Simulation summary

Formula; Symmetry; Functional; Remark; E_mix (ref. Mg2CdZnSe4 and Mg2CdZnS4, both I-42m) [meV per atom]
ordered Mg0.5Cd0.25Zn0.25Se0.25S0.75; Cm; PBEsol+U; doubtful: it includes the strain energy of another functional's geometry; 3.829